Task: estimate the DFT-r2SCAN result for Li2Mg2Rh2B [I4/mmm].
Answer: atomic volume 16.2 Å³/atom

Task: estimate the DFT-r2SCAN result for CaMn2Ge2H [P4/mmm].
Answer: magnetic moment 0.00 Bohr magnetons per atom

Task: estimate the r²SCAN+U result for MgV2O3 [I4/mmm].
Answer: theoretical lowest direct bandgap 2.28 eV

Task: estimate the DFT-r2SCAN result for YTi4N5 [R-3m].
Answer: theoretical density 5.64 g/cm3, E_compound − E_competing phases 81 meV atom⁻¹, cohesive energy E_c 6.55 eV per atom and total DOS at the Fermi energy 0.38 per eV per atom